Calculated properties

According to LDA, indium monotelluride (R3m) (remark: without LO-TO splitting) has a highest optical phonon frequency at Γ of 208 cm-1.
At the PBE level, CdZnSe2 (R3m) (remark: without LO-TO splitting) shows a highest optical phonon frequency at Γ of 199 cm-1.